First-principles data

formula & space group & method & result \\
\hline
C12H6Li2O4 & P21/c & r2SCAN+rVV10 shifted to the HSE06 gap & refractive index n (λ → ∞) 1.92; ε$_{∞}$ 3.67; refractive index at 589 nm 2.02; Δn (long-wavelength limit) 0.574; birefringence at a wavelength of 589 nm 0.706; Abbe value 10 \\
monoclinic Br$_{4}$FrKMn & #11 & r2SCAN+U+rVV10 & splitting between the top valence band and the next same-spin band 0.16 eV \\
monoclinic Ir$_{7}$Rh$_{3}$ & #12 & DFT (r2SCAN) & elastic constant C$_{46}$ 1.2 GPa \\
trigonal AgBr$_{6}$PuRb & #163 & r2SCAN+rVV10 & m$_{h}$ (∥ ab) 7.3 m_e \\